DFT results

DFT (r2SCAN) run on LaLuAl₂O₆ (P2₁/m, no. 11) finished: formation energy from the elements = -3.57 eV/atom
r2SCAN+rVV10 run on CsGeSe₃ (C2/c, no. 15) finished: formation energy from the elements = -0.70 eV/atom